Simulation summary

HSE06+D3 gives tetragonal ZnGa₂SnAs₄ (space group I4̄2m) a cell volume per atom of 23.2 Å³/atom.
HSE gives monoclinic La₈Ga₂Ti₂O₁₉ (space group Pm) a calculated lowest direct bandgap of 4.29 eV, a calculated band gap with SOC of 4.05 eV, a density ρ of 5.57 g/cm^3 and a signed distance to the hull of all other phases (positive above) of 53 meV per atom.
HSE gives rhombohedral MgSb₂Te₄ (space group R3̄m) a calculated lowest direct bandgap of 0.76 eV.
r2SCAN+rVV10, from the Fermi surface gives Ge4S5 (space group Immm) a mean free-carrier plasma frequency ωpl of 3.74 eV.